Simulation summary

Crystal & Space group & Case & Method & Remark & Result \\
\hline
ordered PbSe$_{0.25}$S$_{0.25}$Te$_{0.5}$ & No. 123 & - & GGA-PBEsol & - & ΔE$_f$ -0.4 eV/atom \\
GaAl$_2$N$_3$ & No. 156 & -3% equibiaxial strain in (0001) & LDA & - & m$_h$* (harmonic average over directions) 0.675 m_0 \\
Cd2SeS & P-4m2 & +1.5% biaxial strain in the (001) plane & Stillinger-Weber (force field) & - & lowest zone-center optical phonon frequency (negative if imaginary) 117.0 cm-1 \\
Ir$_2$Se$_3$ & No. 60 & +3% equibiaxial strain in (001) & GGA-PBEsol & - & direction-averaged in-plane stress σ$_{ip}$ (positive for tension) 7.482 GPa \\
NaMg$_{14}$Ta & No. 187 & - & GGA-PBEsol & - & cell volume per atom 22 Å³ per atom \\
NbMoB$_4$ & No. 47 & - & MACE-MPA-0 (machine-learned potential) & without LO-TO splitting & highest optical phonon frequency at Γ 758 cm-1 \\
WMoS2Te2 & P3m1 & - & rev-vdW-DF2 & doubtful: it includes the strain energy of another functional's geometry & ΔE$_f$ -0.5 eV/atom \\
Cu2CdSnO4 & P-3m1 & -1% uniaxial strain along [1-100] & GGA-PBEsol & - & near-E$_F$ spin polarization -34.76 %; largest on-site spin moment 0.176 Bohr magnetons; σ$_{uniaxial}$ (tensile > 0) -0.874 GPa \\